[ωB97M-V//ωB97X-D3(BJ)] RuOF4 + HBr → Ru(OH)BrF4 (addition, gas phase) (remark: not checked against measurements; spin-contaminated; a far lower saddle may exist): 298 K activation enthalpy for the singlet channel measured from the separated-reactant asymptote = 149.2 kJ mol⁻¹
[r2SCAN-D4//ωB97X-D3(BJ)] ligand-exchange pathway from Ti(CH3)Cl3 + SiH2Cl2 to TiH(CH3)Cl2 + SiHCl3 in the gas phase (remark: not checked against measurements): 298 K activation enthalpy for the singlet channel measured from the separated-reactant asymptote = 115.6 kJ mol⁻¹
[PW6B95-D3(BJ)//ωB97X-D3(BJ)] the gas-phase protolysis MoO2BrF + HF → MoO2F2 + HBr (remark: the same calculation in ωB97M-V missed its lab check on activation energies): 298 K activation enthalpy for the singlet channel measured from the separated-reactant asymptote = 46.4 kJ mol⁻¹
[r2SCAN-D4//ωB97X-D3(BJ)] gas-phase reaction TiBr4 + PH3 → Ti(PH2)Br3 + HBr (remark: the same calculation in ωB97M-V missed its lab check on activation energies): 298 K activation enthalpy for the singlet channel measured from the separated-reactant asymptote = 137.1 kJ mol⁻¹
[PW6B95-D3(BJ)//ωB97X-D3(BJ)] gas-phase reaction Si(OCH3)4 + PH3 → CH3OSi(OCH3)(PH2)OCH3 + CH3OH (remark: the same calculation in ωB97M-V missed its lab check on activation energies): 298 K activation enthalpy for the singlet channel measured from the separated-reactant asymptote = 202.1 kJ mol⁻¹
[CCSD(T)//ωB97X-D3(BJ)] gas-phase reaction Rh(CH2CHCH2)(CO)2 + HBr → RhBr(CO)2 + CH3CHCH2 (remark: the same calculation in ωB97M-V missed its lab check on activation energies; its basis overbinds saddles with such heavy atoms, so the barrier is probably too low): 298 K activation enthalpy for the singlet channel measured from the separated-reactant asymptote = 41.1 kJ mol⁻¹
[ωB97M-V//ωB97X-D3(BJ)] vapor-phase conversion of B(CH3)3 and NH2 into B(CH2)(CH3)2 and NH3 by an abstraction mechanism (remark: this method missed its lab check on activation energies): activation enthalpy at 298 K relative to the separated reactants on the doublet surface = 24.5 kJ mol⁻¹
[CCSD(T)//ωB97X-D3(BJ)] the gas-phase oxidative addition Ir(CH2CHCH2)(CO)2 + CH4 → IrH(CH2CHCH2)(CH3)(CO)2 (remark: the same calculation in ωB97M-V missed its lab check on activation energies; its basis overbinds saddles with such heavy atoms, so the barrier is probably too low): 298 K activation enthalpy for the singlet channel measured from the separated-reactant asymptote = 126.3 kJ mol⁻¹
[PBE0-D3(BJ)//ωB97X-D3(BJ)] gas-phase abstraction ScCp2Cl + SiCl3 → ScCp2 + SiCl4 (remark: the same calculation in ωB97M-V missed its lab check on activation energies; the saddle lies below the separated products): activation enthalpy at 298 K relative to the separated reactants on the doublet surface = -60.1 kJ mol⁻¹
[PW6B95-D3(BJ)//ωB97X-D3(BJ)] gas-phase oxidative addition Rh(EtCp) + HF → RhH(EtCp)F (remark: the same calculation in ωB97M-V missed its lab check on activation energies): 298 K activation enthalpy for the singlet channel measured from the separated-reactant asymptote = 14.5 kJ mol⁻¹
[CCSD(T)//ωB97X-D3(BJ)] gas-phase reaction AlH2(CH3) + H2 → AlH3 + CH4 (remark: the same calculation in ωB97M-V missed its lab check on activation energies): 298 K activation enthalpy for the singlet channel measured from the separated-reactant asymptote = 114.7 kJ mol⁻¹
[PW6B95-D3(BJ)//ωB97X-D3(BJ)] the gas-phase ligand exchange CrO2Cl2 + SiH2Cl2 → CrH(O)2Cl + SiHCl3 (remark: not checked against measurements): 298 K activation enthalpy for the singlet channel measured from the separated-reactant asymptote = 94.0 kJ mol⁻¹